{"compound": "Co₃F₁₀", "space_group": "P1, no. 1", "method": "r2SCAN+U", "ΔE_f [eV per atom]": -1.9}